Calculated properties

diamond cubic Si (Fd-3m), Pt on Si's site next to interstitial C, charge -1, spin 1/2, about Cs symmetry, nucleus: Si with 4 Si at 2.34 to 2.36 Å, 3.24 Å from the atom with the most spin, mean of 2 alike | r²SCAN on HSE06 geometries | net spin within the atom's Voronoi cell: 0.033 electrons